According to r2SCAN+rVV10, a single-layer NbOI₂ sheet with the NbOI₂-type lattice (at +1% biaxial strain, uniform polarization reversal at fixed lattice, at the transition state) (remark: not checked against measurements) has a distance from 6-fold coordinated niobium to the nearest oxygen atom of 1.82 Å, a largest Nb–O interatomic distance for Nb with 6 neighbours of 2.11 Å, a distance from 6-fold coordinated niobium to the nearest iodine atom of 2.78 Å and a largest Nb–I interatomic distance for Nb with 6 neighbours of 2.91 Å.